According to r²SCANh, K2CdSnTeSeS2 (P1) has a volume of 29.2 Å³/atom. At the r²SCAN level, TiMnFeAl (F-43m) shows a volume of 13.8 Å³/atom. According to HSE, LiSi2BP4 (I-4) has a volume of 16.4 Å³/atom. According to r²SCAN+rVV10, KAsS2 (Cc) has a volume of 27.3 Å³/atom. According to r²SCAN+rVV10, Cs2MnAl(CN)6 (Fm-3m) has a volume of 15.8 Å³/atom. According to GGA-PBEsol, LaAlN2 (P212121) has a volume of 13.7 Å³/atom. According to r²SCAN+rVV10, Zn2InPS2 (Pca21) has a volume of 21.3 Å³/atom. According to r²SCAN+U, ilmenite CoMnO3 has a volume of 9.7 Å³/atom. At the r²SCAN level, ScCo2B2 (I4/mmm) shows a volume of 10.1 Å³/atom. At the r²SCAN level, BaSrScGaO5 (C2) shows a volume of 14.8 Å³/atom. According to r²SCAN, W4Re3CN2 (P3m1) has a volume of 12.2 Å³/atom. At the r²SCAN+D4 level, Ge3W4Se3S8 (P3) shows a volume of 22.3 Å³/atom.